cubic RuGe (#221), neutral v_Ru center, 32-atom supercell, Ru-rich conditions
functional: PET-OMat-S+D3(BJ) (machine-learned potential)
formation enthalpy: 1.66 eV

monoclinic GaIn₂As₃ (#8), neutral As_Ga center, 30-atom supercell at -1% equibiaxial strain parallel to (001), pure elements as reservoirs
functional: DFT-LDA
remark: doubtful: it includes the strain energy of another functional's geometry
formation enthalpy: 1.44 eV

cubic double perovskite WMgBa₂O₆, neutral v_Ba center, 30-atom simulation cell, with respect to the elemental phases
functional: BLYP
remark: doubtful: it includes the strain energy of another functional's geometry
formation enthalpy: 8.70 eV

tetragonal NbTiSr₂O₆ (#123), neutral v_O center (next to 1 Nb and 1 Ti), 30-atom simulation cell, with respect to the elemental phases
functional: MACE-MPA-0 (machine-learned potential)
formation enthalpy: 5.92 eV